Calculated properties

[RPBE//rev-vdW-DF2] atomic Br adsorbed on Mo(110) precovered with 10.7 O per nm², 1.12 nm² cell (remark: the same calculation in rev-vdW-DF2 missed its lab check on clean surfaces; the layer has a lower arrangement that the search missed): adsorption energy (negative if bound) = -2.91 eV, change in adsorption energy from the clean surface (positive if weaker) = 0.54 eV
[HSE06-D3//r2SCAN+rVV10] CF₃COOH on an a-SiO₂ surface with an OH density of 4.1 nm⁻², coverage 0.69 per nm², intact (remark: the same calculation in r2SCAN+rVV10 missed its lab check; one small patch, and a learned potential made the glass; the surface is metastable, as it has a lower form): adsorption energy (negative if bound) = -0.97 eV
[ωB97M-V//r2SCAN+rVV10] GaMe3 adsorbed on Si(111), with one Cl on each top Si atom, coverage 0.87 per nm², intact (remark: not checked against measurements): adsorption energy (negative if bound) = -0.42 eV
[RPBE-D3//r2SCAN+rVV10] ZnMe2 adsorbed on hydroxylated wurtzite ZnO(0001), with 5.6 bridging OH per nm², coverage 0.92 per nm², intact (remark: not checked against measurements; the slab has an unscreened polarization field; at best metastable, as a reacted form is lower in r2SCAN+rVV10; a bond of the surface opens): adsorption energy (negative if bound) = -0.83 eV
[rev-vdW-DF2//r2SCAN+rVV10] TeEt2 adsorbed on hydroxylated α-Al2O3(0001), with 15.3 bridging OH per nm², coverage 0.73 per nm², intact (remark: not checked against measurements): adsorption energy (negative if bound) = -0.62 eV
[rev-vdW-DF2//r2SCAN+rVV10] NO on pristine cubic (bixbyite) Y₂O₃(111), coverage 0.52 per nm², intact (remark: not checked against measurements): adsorption energy (negative if bound) = -0.61 eV
[ωB97M-V//r2SCAN+rVV10] acetone adsorbed on hydroxylated anatase TiO2(001), with 4.7 terminal OH per nm², coverage 0.78 per nm², intact (remark: not checked against measurements; the real surface's reconstruction is left out; at best metastable, as a reacted form is lower in r2SCAN+rVV10): adsorption energy (negative if bound) = -0.68 eV
[ωB97M-V//r2SCAN+rVV10] NH3 adsorbed on GaN(0001), with H on three in four of the top Ga atoms, coverage 0.95 per nm², intact (remark: not checked against measurements; the slab has an unscreened polarization field): adsorption energy (negative if bound) = -2.02 eV
[r2SCAN+rVV10] BF₃ adsorbate on a hydroxylated monoclinic HfO₂(-111) surface with terminal and bridging OH coverages of 2.3 and 2.3 per nm², respectively, coverage 0.76 per nm², intact (remark: not checked against measurements): adsorption energy (negative if bound) = -2.09 eV
[rev-vdW-DF2] Cu(iPr-amd) adsorbed on Al-terminated θ-CuAl2(001) precovered with 15.9 Al per nm², 1.83 nm² cell, iPr-amd: N,N'-diisopropylacetamidinate (remark: this method missed its lab check on clean surfaces): adsorption energy (negative if bound) = -4.62 eV, change in adsorption energy from the clean surface (positive if weaker) = -0.30 eV
[r2SCAN+rVV10//rev-vdW-DF2] atomic F adsorbed on Rh(111) precovered with 15.9 Si per nm², 1.01 nm² cell (remark: the same calculation in rev-vdW-DF2 missed its lab check on clean surfaces; the slab's lower magnetic state isn't used): adsorption energy (negative if bound) = -4.72 eV, change in adsorption energy from the clean surface (positive if weaker) = -0.97 eV
[r2SCAN+rVV10//rev-vdW-DF2] BH₂OC(CF₃)(CHC(CF₃)(O)) adsorbate on Ru(0001) (remark: the same calculation in rev-vdW-DF2 missed its lab check): adsorption energy (negative if bound) = -3.92 eV, formation energy (against BH3(g), H2O(g), CH4(g), HF(g) and H2(g)) = 5.06 eV
[r2SCAN+rVV10] MoF6 adsorbed on fluorinated β-Ga2O3(010), with 2.9 terminal F and 8.7 bridging F per nm², coverage 0.73 per nm², intact (remark: not checked against measurements; the surface is metastable, as it has a lower form): adsorption energy (negative if bound) = -1.12 eV
[r2SCAN+rVV10] H₂Se adsorbate on the clean (111) surface of iridium, coverage 0.98 per nm², intact (remark: this method missed its lab check; at best metastable, as a reacted form is lower in r2SCAN+rVV10): adsorption energy (negative if bound) = -1.27 eV
[RPBE//rev-vdW-DF2] TiCpCl3 adsorbed on Si-terminated C54-TiSi2(111) (remark: the same calculation in rev-vdW-DF2 missed its lab check): adsorption energy (negative if bound) = 0.36 eV, formation energy (against Ti(s), CH4(g), HCl(g) and H2(g)) = 2.46 eV
[HSE06-D3//r2SCAN+rVV10] AlMe2(OiPr) adsorbed on bare Si0.5Ge0.5(100), with buckled dimers (p(2×2)), coverage 0.82 per nm², intact (remark: the same calculation in r2SCAN+rVV10 missed its lab check; one random arrangement of the alloy; counts from the monomer, though the vapour can be largely dimers; at best metastable, as a reacted form is lower in r2SCAN+rVV10): adsorption energy (negative if bound) = -2.73 eV